amorphous InGaZnO4 (cooled at 270 K/ps), O atom (bonded to 2 In and 2 Ga; 3.82 Å from the defect) at interstitial H (charge -1; as a hydroxyl; nearest metals In at 2.6 Å, In at 2.7 Å, Ga at 2.8 Å, In at 2.8 Å and In at 3.0 Å); r²SCAN (remark: such values missed their lab check; a learned potential made the glass; metals trap two of the electrons, and in HSE06 such forms are almost never as stable as charge +1; includes a lasting rearrangement of the glass); ¹⁷O C_Q: 3.43 MHz; electric-field-gradient (EFG) asymmetry η: 0.77
quartz (silicon(IV) oxide) (P3221, No. 154), (Cu_i–C_O) defect complex, charge +1, spin 1, about C1 symmetry, nucleus: O with 2 Si at 1.64 to 1.68 Å and 1 Cu at 2.05 Å, 2.6 Å from the atom with the most spin; r2SCAN on HSE06 geometries (remark: the ground state is unsure; in a test radical the isotropic part was over 25% off the all-electron value); isotropic ¹⁷O HFCC: -25.7 MHz; uniaxial hyperfine constant b of the oxygen-17 nucleus (A∥ = a + 2b): -6.75 MHz